Computed values

1. amorphous InGaZnO4 of low density (5.24 g/cm³), Ga atom (neighbours O at 1.80, 1.85, 1.86 and 1.87 Å; nearest metal Zn at 2.98 Å; 2.5 Å from the defect) at interstitial H (charge +1; as a hydroxyl; nearest metals Ga at 2.4 Å, Ga at 2.5 Å, Zn at 2.9 Å, Zn at 3.1 Å and Ga at 3.2 Å): r2SCAN ΔSCF (remark: not checked against measurements; a learned potential made the glass; without the cell's charged background, about 0.2 eV higher per unit of positive charge) gallium 2p core-level binding energy minus its mean value in the film without defects 0.13 eV
2. amorphous In-Ga-Zn-O (In:Ga:Zn = 2:1:1), O atom (bonded to 1 In, 1 Ga and 1 Zn; 3.88 Å from the defect) at an O vacancy holding one H (charge +1; as H on metal; the missing O was bonded to 2 In and 2 Zn; nearest metals Zn at 1.8 Å, Zn at 2.0 Å, In at 2.3 Å, In at 2.6 Å and Ga at 3.4 Å): DFT-r2SCAN (remark: such values missed their lab check; a learned potential made the glass; the sign means little, as η is near 1) ¹⁷O quadrupolar coupling constant C_Q 4.22 MHz, quadrupolar asymmetry 0.90
3. SiGe (F-43m) with Tl replacing 1.56% of the Ge atoms (3.7×10²⁰ cm⁻³), ordered alloy phase, periodic dopants in the neutral charge state, undoped r2SCAN lattice vectors, spin-orbit effects omitted: TASK on r2SCAN geometries (remark: not checked against measurements) VBM energy of the doped crystal relative to the pristine VBM, after alignment at the host cores 0.144 eV, spectral weight retained by the valence band edge 85 %, VBM weight on Tl 5.8 %, shift of the conduction band minimum on doping, referenced to the host atomic cores 0.028 eV, CBM spectral weight 99 %, Tl contribution to the conduction band minimum 0.6 %
4. Au in Fm-3m, vacancy-trapped oxygen, O adjacent to 3 Au, relative to the vacancy-free host and O2 gas: PBEsol on rescaled r2SCAN geometries (remark: not checked against measurements) solution energy without ZPE correction 1.36 eV, ZPE-corrected solution energy (ZPE from r2SCAN) 1.37 eV
5. the intermediate in the aqueous oxidation of the Si-Si bond of Si(SiH3)2(OH)-SiH3 (a cluster model of silicon) by H2O2 with F⁻, 3 further explicit waters, etchant at 1 mol/L, its parts already together, multistep oxidation; at this point: with the bond whole: ωB97M-V/SMD//B3LYP-D4 Wiberg bond index of the Si–Si bond to the leaving group 0.92, net atomic charge of the silicon centre from intrinsic atomic orbitals 0.45 e, IAO partial charge of the leaving silicon atom 0.51 e
6. (110)-oriented silicon in which every top surface atom carries one H atom, etch step (*Si)(*SiH)2SiF + HF(g) + NH3(g) → (*Si)(*SiH)SiF2 + *SiH2 + NH3(g) (HF breaking the Si-Si chain bond, with NH3 as the proton's relay), simulation box with 1.25 nm² in-plane area: r2SCAN+rVV10 length of the new silicon–fluorine bond in the reaction product 1.62 angstrom, length of the new silicon–hydrogen bond in the reaction product 1.50 angstrom
7. gaseous Zr(OMe)4(py), py: pyridine: PBE0-D3(BJ) shortest Zr-O bond length (center to ligand) 1.934 angstrom, longest Zr–O distance from central atom to ligand 1.979 angstrom, Zr-N bond length (central atom to ligand) 2.492 angstrom, central Zr atomic charge from intrinsic atomic orbitals 1.59 e, QTAIM charge on the central Zr 2.66 e
8. the aqueous cleavage of the Si-O bond of Si(NH2)3-OSiH3 (a cluster model of silicon oxynitride) by water (helped by H3PO4), 3 further explicit waters, etchant at 1 mol/L, associative path: PBE0-D3(BJ)/SMD//B3LYP-D4 (remark: this method missed its lab check; probably overstates the barrier, as another protonated group would leave first) Gibbs free energy barrier at 25 °C (largest rise from the reactants or any preceding minimum, including off-path minima) 97.7 kJ mol⁻¹, log10(k_Eyring/s⁻¹) per bond at 25 °C with 1 mol/L etchant -4.3